Calculated properties

| Formula | Case | Functional | Remark | Result |
|---|---|---|---|---|
| the reaction Ni(Me-amd)* + H* → Ni* + HMe-amd* on Ni/Si-terminated NiSi(111) | HMe-amd: N,N'-dimethylacetamidine, Me-amd: N,N'-dimethylacetamidinate | r2SCAN+rVV10//rev-vdW-DF2 | this method puts whole depositions too far uphill | reaction energy (each species adsorbed separately) 0.23 eV |
| CH3CH2CH2(a) → CH3CHCH2(a) + H(a) on the Ru(10-15) facet | - | rev-vdW-DF2 | not checked against measurements | reaction energy (each species adsorbed separately) -0.57 eV |
| CH3OH(a) → CH3O(a) + H(a) on the Pt(111) facet | - | r2SCAN+rVV10//rev-vdW-DF2 | not checked against measurements | reaction energy (each species adsorbed separately) 0.28 eV |
| formation of PtF* and HF* from PtF2* and H* on the Si-terminated (011) facet of PtSi (unit cell with b < a < c) | - | optB88-vdW//rev-vdW-DF2 | this method puts whole depositions too far uphill | reaction energy (each species adsorbed separately) -0.28 eV |
| bare (110) face of tungsten | reaction [S]* + Hf(OiPr)4 → OiPr* + [S]Hf(OiPr)3 (Hf(OiPr)4 = tetraisopropoxohafnium) at a full inhibitor layer of butanethiol (bound by BuSH → C4H9* + S* + ½ H2; 2.7 per nm²), less one molecule per cell,, 1.48 nm² of surface per supercell | optB88-vdW//r2SCAN+rVV10 | not checked against measurements | reaction energy (from the separated reactants to the separated products) 3.46 eV |
| amorphous Al2SiO5 | reaction Si-O + H2O → Si-OH + H-O of one molecule with one Si-O bond, lowest found in a search over such bonds | PBE0-D3(BJ) on r2SCAN+rVV10 geometries | the same calculation in r2SCAN+rVV10 missed its lab check on reaction energies; a learned potential made the glass; the search is unsure in glasses with a metal | reaction energy (from the free gas and the empty glass, negative if favourable) -1.03 eV |
| amorphous SiO2 surface with an OH density of 4.1 nm⁻² | reaction O-H* + SiH(NMe2)3 → O-SiH(NMe2)2* + HNMe2 (SiH(NMe2)3 = tris(dimethylamino)silane) at a full inhibitor layer of (dimethylamino)trimethylsilane (bound by SiMe3(NMe2) + H* → SiC3H9* + C2H7N; 2.8 per nm²), less one molecule per cell,, 1.45 nm² of surface per supercell | rev-vdW-DF2//r2SCAN+rVV10 | not checked against measurements; one patch of a glass that a learned potential made; the by-product is still bonded; the slab has a lower form | reaction energy (from the separated reactants to an intermediate that still holds the by-product) 0.12 eV |
| the reaction Co(CH2CHCH2)* → Co* + CH2CHCH2* on Co/Si-terminated CoSi(100) precovered with 15.4 Si per nm² | 1.17 nm² cell | optB88-vdW//rev-vdW-DF2 | this method puts whole depositions too far uphill; the surface itself rearranges; the layer rearranges into a higher form than its reference, and a lower one may exist | reaction energy (each species adsorbed separately) -1.25 eV |